Calculated properties

Within TASK on r²SCAN+rVV10 geometries, a short-circuited capacitor of (001)-oriented monoclinic HfO2 (space group P21/c) with (110)-oriented molybdenum electrodes (8 cation planes thick, clamped to the polar phase's lattice, twofold axis a along the polar phase's long axis, bcc Mo strained to fit the film, abrupt single-domain model) (remark: the same calculation in HSE06 missed its lab check) is found to have a mean electron SBH of the two contacts of 1.75 eV and a mean Schottky barrier for holes at the two interfaces of 3.73 eV.
Within scalar-relativistic r²SCAN, an isolated pair of neutral Fe and Pt atoms (lowest electronic state found, the interaction energy over the bare nuclei's repulsion) (remark: not checked against measurements) is found to have an interatomic screening function at 0.7 Å separation of 0.0175, an interatomic screening function at 0.8 Å separation of 0.0113 and an interatomic screening function at 0.9 Å separation of 0.00745.
C14 Laves phase KAu2 in P63/mmc (r2SCAN structure) was studied in HSE06 + Boltzmann transport with a constant mean free path (remark: not checked against measurements), where its transverse orbital magnetoresistance Δρ/ρ at Bλ = 100 T nm (averaged over three axes) equals 0.82 %, its transverse orbital magnetoresistance Δρ/ρ at Bλ = 1000 T nm (averaged over three axes) equals 29 %, its orbital LMR at B × MFP = 100 T nm (mean of three axes) equals 0.24 % and its orbital LMR at B × MFP = 1000 T nm (mean of three axes) equals 7.5 %.
a layer of H adatoms on the Si-terminated C49-TiSi2(021) surface (a < c < b setting) (periodic surface cell of 1.36 square nanometres) was studied in RPBE//rev-vdW-DF2 (remark: not checked against measurements), where its average formation energy per adsorbate at a coverage of 18.4 nm⁻², relative to gas-phase H2 equals -0.04 eV.
An O atom (neighbours Ga at 1.84 Å (which has 4 O), Ga at 1.88 Å (4 O), In at 2.08 Å (5 O); 3.06 Å from the defect) at interstitial H (charge -1; as H on metal; nearest metals In at 1.7 Å, In at 2.0 Å, Ga at 3.2 Å, Ga at 3.5 Å and In at 3.5 Å) in amorphous In-Ga oxide (In:Ga = 1:1) was studied in LAK ΔSCF on r²SCAN geometries (remark: not checked against measurements; a learned potential made the glass; usually not the lowest form at this charge; includes a lasting rearrangement of the glass; without the cell's charged background, about 0.2 eV higher per unit of positive charge), where its ΔEB(O 1s) with respect to the pristine-film O average equals 0.59 eV.
Within r²SCAN+rVV10, one He atom in fluorinated silica glass (SiOF) at 7 at.% F (simulated as Si36F8O68) (one amorphous cell, at its Si12O12 ring bottleneck, nearest atom 2.53 Å from the center in the gas-free matrix, minimum penetrant–matrix distance He–O 2.60 Å) (remark: the glass is a bond-switching model) is found to have a length of the activated jump of 5.1 Å, a max. net displacement of a matrix atom in the diffusion jump of 0.1 Å, a ΔE‡ for that one hop from the shallower to the deeper site (coarser settings) of 0.04 eV and a barrier height of that single hop above the lower of its two minima, at coarser numerical settings of 0.07 eV.
a short-circuited metal-ferroelectric-metal capacitor with (001)-oriented Pca21 HfO2 and CoAl(110) electrodes (8-cation-layer monodomain film, abrupt interfaces, CsCl-type CoAl electrodes strained to match, cubic fluorite as the polarization reference) was studied in PBEsol on r²SCAN+rVV10 geometries (remark: not checked against measurements; the electrode is strained by up to 7.3%), where its Ez in the film (+z along the out-of-plane polarization) equals 4.7 MV/cm.
Within ωB97X-D3(BJ), gaseous Mo(CO)5(PF3)⁺ (doublet, cation of: pentacarbonyl(trifluorophosphine)molybdenum) is found to have a distance between the central Mo atom and a coordinating C atom of 2.115 Å, a Mo–P separation of 2.412 Å, a narrowest C–Mo–C angle of 86 degrees, a maximum C–Mo–C valence angle of 179 degrees, a smallest angle subtended at molybdenum by its carbon and phosphorus neighbours of 86 degrees and a maximum C-Mo-P angle of 179 degrees.